DFT results

| Crystal | Case | Functional | Remark | O K-edge XAS peak cross-section (1st of 2 peaks) [Mb] | O K-edge absorption cross section at the 2nd of 2 peaks [Mb] |
|---|---|---|---|---|---|
| amorphous InGaZnO4 with a low mass density of 5.53 g cm⁻³ | O atom (of a hydroxyl; neighbours Ga at 1.95 Å (which has 4 O), Ga at 2.17 Å (5 O), Zn at 2.20 Å (5 O); H at 0.976 Å; 0.98 Å from the defect) at interstitial H (charge +1; as a hydroxyl; nearest metals Ga at 2.4 Å, Ga at 2.6 Å, Zn at 2.6 Å, Zn at 2.9 Å and Ga at 3.0 Å), broadened by 1 eV, energy scale aligned to the experimental peak of ZnO | r2SCAN with a full core hole | not checked against measurements; a learned potential made the glass | 1.73 | 1.08 |